First-principles data

formula  symmetry  system  functional  electron affinity [eV]
Cs2ThCl6  Fm-3m  (111) surface, 12.3 Å film  PBEsol  2.2
CoAlCl₆  -  sheet  r²SCAN  5.5
(001)-oriented Cu₄ZrS₄ surface  I4̄2m  21.4 Å thick film  HSE06  4.3
Sr2AsI  -  (11-20) film, about 9 Å thick (on the ordered crystal's own axes), with P for the outermost As  rev-vdW-DF2  2.5
(110)-oriented UTi₂O₆ surface  C2/m  6.8 Å thick film  PBEsol+SOC  4.0
Cs5CuBi2  R-3m  (11-20) surface, 9.7 Å film  HSE06  2.0
(100)-oriented BaCuPS₄ surface  I4̄  6.8 Å thick film  PBEsol  3.0
(100)-oriented KTlS surface  P2₁/m  16.7 Å thick film  vdW-DF3-opt1  2.1
(100)-oriented NaLi₂CrO₄ surface  I4̄2m  12.5 Å thick film  r²SCAN  4.6
CdSnZn2Te4  I-4  (100) surface, 16.3 Å film  r²SCAN  4.2
(110)-oriented MgHfPt₂Bi₂ surface  I4̄2d  4.6 Å thick film  PBEsol  3.9
(100)-oriented CsTl₂NbTe₄ surface  I4̄2m  8.2 Å thick film  PBEsol  3.9